1. Ag2 Ge4 Pd2 Sr3 (space group No. 71): r²SCAN g(EF) 0.48 per eV per atom
2. Ca3Ir4Ge4 (space group I-43m): r²SCAN g(EF) 0.59 per eV per atom
3. Y6ScPd3 (space group Cmc21): r²SCAN g(EF) 0.88 per eV per atom
4. Ni5CuGa6 (space group Cmmm): r²SCAN g(EF) 0.34 per eV per atom